Computed values

At the HSE06 hybrid DFT level, a neutral hafnium antisite on the zirconium site in Hf2ZrCr2N5 in R-3m (40-atom supercell) shows a total spin magnetic moment of the cell of 22.52 μ_B and a maximum local spin moment of 2.678 μ_B. According to OFR2, a neutral Se vacancy (site 4 of 5) in MgZn6Se5Te2 in R3m (42-atom cell, from the pure elements) (remark: doubtful: it includes the strain energy of another functional's geometry) has an E_f of 3.65 eV. At the HSE06 hybrid DFT level, MgRh2NiN in P4/mmm shows an electronic DOS in a window of about ±0.4 eV centered on the Fermi energy of 0.466 states/eV per atom. According to DFT (PBEsol), YFeB in P4/nmm has an elastic tensor component C13 of 51.03 GPa, an elastic tensor component C33 of 101.7 GPa, an elastic tensor component C44 of 45.20 GPa, a maximum local spin moment of 0.798 μ_B, a VRH Poisson's ratio of 0.233 and a longitudinal acoustic velocity (polycrystalline average) of 4.948 km/s. At the DFT (PBEsol) level, the (100) Sc4Bi2O surface in I4/mmm (6.4 Å thick film) shows an electronic DOS in a window of about ±0.2 eV centered on the Fermi energy of 1.280 states/eV per atom. At the DFT (PBEsol) level, a zinc-on-aluminum substitution (site 2 of 3) in TiCu6Al6 in C2/m (1 in every 12 substituted) shows a substitution energy of 0.38 eV. According to DFT (PBEsol), a neutral Ge-on-As antisite in BaGeAs2O8 in C2/m (36-atom cell, from the pure elements) (remark: doubtful: two programs disagree under PBEsol) has an E_f of 1.02 eV. According to r2SCAN meta-GGA, Mg5ZnO6 in P-4m2 has an average volume per atom of 14.4 Å3/atom.